DFT results

Calculations on the etch step (*Si)GeHF2 + HF(g) → *SiH + GeHF3(g) (HF breaking the last Ge-Si back bond) on slab of Si(111) whose top-layer atoms are each capped with one H (1.15 nm² slab model) with r2SCAN+rVV10 yield a length of the new silicon–hydrogen bond in the reaction product of 1.50 Å. With transition-state theory on optB88-vdW//r2SCAN+rVV10, we obtain for the reaction C3H9OSi* + H* → C3H10OSi at a full inhibitor layer of (diethylamino)trimethylsilane (bound by SiMe3(NEt2) + H* → SiC3H9* + C4H11N; 2.5 per nm²) on amorphous HfO2 with 6.7 OH per nm² (1.19 nm² cell) (remark: r2SCAN+rVV10 missed its lab check on layers' densities and losses; one patch of a glass that a learned potential made) an activation energy of the forward reaction from the local Arrhenius slope at 250 °C of 1.12 eV, a lg(k_forward/s⁻¹) at 250 °C of 2.8, a log10 of the back-reaction rate constant in s⁻¹ at 250 °C of 11.5, an Ea for desorption of the gaseous product (Arrhenius, 250 °C) of 0.94 eV and a log10(k_des/s⁻¹) of the gaseous product at 250 °C of 9.0.